Task: estimate the r²SCAN+rVV10//rev-vdW-DF2 result for the reaction Ru(chd)(CO)3(g) + 3/2 O2(g) → Ru(s) + C6H6(g) + 3 CO2(g) + H2(g) (chd: 1,3-cyclohexadiene) (remark: this method missed its lab check, putting depositions too far uphill).
Answer: electronic contribution to the reaction energy -6.80 eV, Gibbs reaction energy at 200 °C, all gases at 1 bar each -8.30 eV, Gibbs reaction energy at 300 °C, all gases at 1 bar each -8.58 eV and Gibbs reaction energy at 400 °C, all gases at 1 bar each -8.85 eV

Q: What does rev-vdW-DF2 give for the overall ALD reaction Mo(CH<sub>2</sub>CHCHCH<sub>2</sub>)<sub>3</sub>(g) + 6 HCHO(g) → Mo(s) + 6 C<sub>2</sub>H<sub>2</sub>(g) + 6 CO(g) + 9 H<sub>2</sub>(g) (remark: this method missed its lab check, putting depositions too far uphill)?
A: The electronic contribution to the reaction energy is 15.59 eV, the Gibbs reaction energy at 200 °C, all gases at 1 bar each is 3.90 eV, the Gibbs reaction energy at 300 °C, all gases at 1 bar each is 1.90 eV and the Gibbs reaction energy at 400 °C, all gases at 1 bar each is -0.12 eV.

Task: estimate the optB88-vdW//rev-vdW-DF2 result for the reaction 3 AlH3(N(CH3)3)(g) + 1/2 [Cu(Me-amd)]2(g) → CuAl2(s) + AlH2(Me-amd)(g) + 3 N(CH3)3(g) + 7/2 H2(g) (Me-amd: N,N'-dimethylacetamidinate) (remark: this method missed its lab check, putting depositions too far uphill).
Answer: electronic contribution to the reaction energy -1.11 eV, Gibbs reaction energy at 200 °C, all gases at 1 bar each -3.79 eV, Gibbs reaction energy at 300 °C, all gases at 1 bar each -4.30 eV and Gibbs reaction energy at 400 °C, all gases at 1 bar each -4.82 eV

Task: estimate the r²SCAN+rVV10//rev-vdW-DF2 result for the reaction Ir(EtCp)(chd)(g) + 9/4 (CH3)3CNH2(g) → Ir(s) + 79/8 C2H4(g) + 9/4 HCN(g) (chd: 1,3-cyclohexadiene) (remark: this method missed its lab check, putting depositions too far uphill).
Answer: electronic contribution to the reaction energy 11.41 eV, Gibbs reaction energy at 200 °C, all gases at 1 bar each 3.34 eV, Gibbs reaction energy at 300 °C, all gases at 1 bar each 1.85 eV and Gibbs reaction energy at 400 °C, all gases at 1 bar each 0.38 eV

Q: What does rev-vdW-DF2 give for the reaction TiCpCl3(g) + 2 SiH3CH3(g) → TiSi2(s) + 7/5 CpH(g) + 14/5 H2(g) + 3 HCl(g) (remark: this method missed its lab check, putting depositions too far uphill)?
A: The electronic contribution to the reaction energy is 4.69 eV, the Gibbs reaction energy at 200 °C, all gases at 1 bar each is 2.04 eV, the Gibbs reaction energy at 300 °C, all gases at 1 bar each is 1.57 eV and the Gibbs reaction energy at 400 °C, all gases at 1 bar each is 1.10 eV.

Task: estimate the r²SCAN+rVV10//rev-vdW-DF2 result for the overall reaction Ni(CH<sub>2</sub>CHCH<sub>2</sub>)<sub>2</sub>(g) + 2 SiH<sub>4</sub>(g) = NiSi<sub>2</sub>(s) + 2 CH<sub>3</sub>CHCH<sub>2</sub>(g) + 3 H<sub>2</sub>(g) (remark: this method missed its lab check, putting depositions too far uphill).
Answer: electronic contribution to the reaction energy -3.17 eV, Gibbs reaction energy at 200 °C, all gases at 1 bar each -4.27 eV, Gibbs reaction energy at 300 °C, all gases at 1 bar each -4.52 eV and Gibbs reaction energy at 400 °C, all gases at 1 bar each -4.77 eV

Q: What does RPBE//rev-vdW-DF2 give for the reaction Rh(CH2CHCH2)3(g) + 21/2 H2(g) → Rh(s) + 9 CH4(g) (remark: this method missed its lab check, putting depositions too far uphill)?
A: The electronic contribution to the reaction energy is -11.50 eV, the Gibbs reaction energy at 200 °C, all gases at 1 bar each is -9.00 eV, the Gibbs reaction energy at 300 °C, all gases at 1 bar each is -8.79 eV and the Gibbs reaction energy at 400 °C, all gases at 1 bar each is -8.55 eV.

Task: estimate the RPBE//rev-vdW-DF2 result for the net deposition reaction Co(CO)<sub>4</sub> (g) + 4 SiH<sub>3</sub>Cl (g) -> CoSi<sub>2</sub> (s) + 2 SiCl<sub>2</sub> (g) + 4 CO (g) + 6 H<sub>2</sub> (g) (remark: this method missed its lab check, putting depositions too far uphill).
Answer: electronic contribution to the reaction energy 3.51 eV, Gibbs reaction energy at 200 °C, all gases at 1 bar each -0.99 eV, Gibbs reaction energy at 300 °C, all gases at 1 bar each -1.83 eV and Gibbs reaction energy at 400 °C, all gases at 1 bar each -2.66 eV

Q: What does optB88-vdW//rev-vdW-DF2 give for the reaction MoOCl4(g) + 5/3 Si3H8(g) → MoSi2(s) + 2 SiCl2(g) + SiO(g) + 20/3 H2(g) (remark: this method missed its lab check, putting depositions too far uphill)?
A: The electronic contribution to the reaction energy is 0.18 eV, the Gibbs reaction energy at 200 °C, all gases at 1 bar each is -4.05 eV, the Gibbs reaction energy at 300 °C, all gases at 1 bar each is -4.84 eV and the Gibbs reaction energy at 400 °C, all gases at 1 bar each is -5.63 eV.

Task: estimate the r²SCAN+rVV10//rev-vdW-DF2 result for the reaction 6/13 Al3Ta(s) + Al(CH3)2Cl(g) → 0.5128 Al4C3(s) + 1/3 AlCl3(s) + 6/13 TaC(s) + 3 H2(g) (remark: this method missed its lab check, putting depositions too far uphill).
Answer: electronic contribution to the reaction energy -0.22 eV, Gibbs reaction energy at 200 °C, all gases at 1 bar each -1.31 eV, Gibbs reaction energy at 300 °C, all gases at 1 bar each -1.43 eV and Gibbs reaction energy at 400 °C, all gases at 1 bar each -1.56 eV

Task: estimate the RPBE//rev-vdW-DF2 result for the reaction Sc(acac)3(g) + 3 [AlH(CH3)2]2(g) → Al3Sc(s) + 3 Al(acac)(CH3)2(g) + 6 CH4(g) (acac: acetylacetonate) (remark: this method missed its lab check, putting depositions too far uphill).
Answer: electronic contribution to the reaction energy -4.24 eV, Gibbs reaction energy at 200 °C, all gases at 1 bar each -6.46 eV, Gibbs reaction energy at 300 °C, all gases at 1 bar each -6.98 eV and Gibbs reaction energy at 400 °C, all gases at 1 bar each -7.49 eV